Calculated properties

compound; space group; system; theory; remark; result; expt.
TeZn (110); -; 4.3 Å thin film; PET-OMat-S (machine-learned potential); -; surface energy γ 0.2 J/m2; surface energy = 0.56 J/m² ((110) face, fracture energy, fracture experiments)
Sc2Se2Te; I-4m2; (100) surface, 4.1 Å film; DFT (PBEsol); -; calculated direct gap Eg,dir 1.276 eV; -
thortveitite-type Ge2In2O7; C2/m; neutral Ge self-interstitial, 33-atom cell, chemical potentials of the pure elements; MACE-MPA-0 (machine-learned potential); -; formation enthalpy 2.3 eV; -
rhombohedral AsCd2I (11-20); R3m; 9.0 Å thin film; DFT (PBEsol); -; ionisation energy 5.2 eV; -
rhombohedral H2KRb; R-3m; -; DFT (PBE); -; lowest optical phonon frequency at Γ (imaginary shown as negative) 64.90 cm⁻¹; -
hexagonal AuGaO2; P6_3/mmc; neutral Ga on the Au site, 32-atom cell, chemical potentials of the pure elements; PW91; doubtful: it includes the strain energy of another functional's geometry; formation enthalpy -1.3 eV; -
In2SeS; P3m1; sheet, 4 layers; PBE+D3(BJ); -; cleaving energy 0.3 J/m2; -
orthorhombic Ge2HfO8Sn; C222; neutral vacant Ge site, 36-atom cell, chemical potentials of the pure elements; PET-OMat-S (machine-learned potential); -; formation enthalpy 9.9 eV; -
GeSb2S2Te2; R3m; sheet, 1 layer; r2SCAN+rVV10; -; cleaving energy 0.3 J/m2; -
monoclinic Bi2Na2S3Te (010); Cm; 6.3 Å thin film; PBE0@PBE; -; calculated direct gap Eg,dir 1.811 eV; -
monoclinic AlN2Sc; Cm; Ti at the Sc position (site 3 of 3), substituted fraction x = 1/6; DFT (PBE); doubtful: the moment doesn't fit the electron count, so bands are partly filled on this k-mesh; "calculated widest DOS gap near the Fermi level EF 2.865 eV; calculated gap between the highest occupied and lowest unoccupied levels 0.000 eV"; -
HfZr3O8; I-42m; neutral Zr interstitial, 24-atom cell; DFT (PBE); -; "calculated widest DOS gap near the Fermi level EF 2.373 eV; calculated gap between the highest occupied and lowest unoccupied levels 0.653 eV"; -